Computed values

LuYTa2O8 [C2], N substituting for O (site 1 of 4), 12.5% N / DFT (PBE) / cell spin magnetic moment: 1 μ_B / highest spin magnetic moment among all atomic sites: 0.784 μ_B